Compound	Symmetry	Case	Method	E$_{vac}$ − E$_{CBM}$ [eV]
tetragonal NbAsO$_5$	#85	(100) slab, 9.9 Å thick film	PBEsol	5.51
trigonal ordered HfS$_{1.5}$Se$_{0.5}$	#164	2D sheet, 1 layer thick	vdW-DF3-opt2	5.39